{"formula": "LaMnSbO6", "sg": "P312", "xc": "rVV10+U", "VRH shear modulus G [GPa]": 56.15, "Young's modulus (Voigt–Reuss–Hill average) [GPa]": 147.8, "C11 [GPa]": 240.5, "C12 [GPa]": 112.4, "C13 [GPa]": 90.50, "C33 [GPa]": 167.1}
{"formula": "BaSrSnO4 (barium strontium tin oxide)", "sg": "Cmcm", "xc": "rigid-ion Morse (force field)", "bulk modulus K [GPa]": 104}
{"formula": "Pb2CdSSe2", "sg": "I4mm", "case": "biaxial ε∥ = -1.6%, (001) plane", "xc": "GGA-PBEsol", "DOS within ~0.2 eV of EF [states/eV per atom]": 0.066, "E(ε) − E(0) [meV atom⁻¹]": 6.137, "half-trace of the in-plane stress tensor (compression negative) [GPa]": -2.353}
{"formula": "Sn4TiSSe9", "sg": "P3m1", "xc": "rVV10", "formation enthalpy [eV/atom]": -0.5}
{"formula": "Y3Tl", "sg": "Pm-3m", "xc": "HSE06 hybrid DFT", "remark": "without LO-TO splitting", "maximum zone-center phonon frequency (no LO-TO splitting) [1/cm]": 169}
{"formula": "La3CuSnSe7 (lanthanum copper tin selenide)", "sg": "P6_3", "xc": "HSE06 hybrid DFT", "calculated minimum direct band gap [eV]": 2.317}
{"formula": "Pb2IrO4 (lead iridium oxide)", "sg": "P4/mmm", "xc": "GGA-PBEsol", "calculated Eg [eV]": 0.0}
{"formula": "tetragonal BaTiO3", "sg": "P4mm", "xc": "TASK", "calculated Eg [eV]": 2.6, "experimental value": "band gap 3.25 eV"}